First-principles data

| formula | system | functional | remark | result |
|---|---|---|---|---|
| H-covered Si(001)-2×1, with one Ge atom in the nearest like top site that isn't bonded to the site | reaction H* + H* → H2(g) (recombinative desorption) at neighbouring atoms of two dimers in one row (Si-H and Si-H), 2.36 nm² cell | HSE06-D3(BJ)//r2SCAN+rVV10 | not checked against measurements | reaction energy including product desorption 2.33 eV; reaction energy, final state = products on the surface before desorption 2.26 eV; desorption energy of the gaseous product 0.08 eV |
| surface reaction CH2OH* → CHOH* + H* on the Al-terminated γ-TiAl(110) surface | - | rev-vdW-DF2 | not checked against measurements | surface reaction energy ΔE, each adsorbate in its own cell -0.15 eV |
| reaction Cu(acac)* → Cu* + acac* on Al-terminated θ-CuAl2(001) | acac: acetylacetonate | r2SCAN+rVV10//rev-vdW-DF2 | this method puts whole depositions too far uphill; the surface itself rearranges | surface reaction energy ΔE, each adsorbate in its own cell -0.40 eV |
| methyl-terminated amorphous SiO2 with residual OH (2.8 Si-CH3 and 1.4 OH per nm²), a model of SiOCH | reaction OH* + pyrrole → NC4H4* + H2O, 1.45 nm² cell | HSE06-D3(BJ)//r2SCAN+rVV10 | not checked against measurements; one patch of a glass that a learned potential made; the slab may have a lower form | ΔE, separated reactants → adsorbed products -0.04 eV; overall reaction energy, separated reactants to separated products 0.30 eV; desorption energy of the gaseous by-product 0.34 eV |
| *AlHBr2 → *AlBr2 + *H over W(110) | - | RPBE//rev-vdW-DF2 | this method puts whole depositions too far uphill; a bond is so stretched that an adsorbate may be little more than its pieces | surface reaction energy ΔE, each adsorbate in its own cell -0.47 eV |
| the reaction Ta(CH3O)3N* + H* → Ta(CH3O)2N* + CH3OH* on N-terminated ε-TaN(10-11) | - | optB88-vdW//rev-vdW-DF2 | this method puts whole depositions too far uphill | surface reaction energy ΔE, each adsorbate in its own cell 1.09 eV |
| β-Si3N4(0001) with 6.0 Si-H and 6.0 NH per nm² | reaction Si-H* + RuO4 → Si-(RuO4·H)*, 1.50 nm² cell | HSE06-D3(BJ)//r2SCAN+rVV10 | not checked against measurements | E(adsorbed products) − E(separated reactants), with the surface annealed -4.14 eV |
| *CHNH2 → *CHNH + *H over Mo(111) | - | RPBE//rev-vdW-DF2 | not checked against measurements | surface reaction energy ΔE, each adsorbate in its own cell -0.40 eV |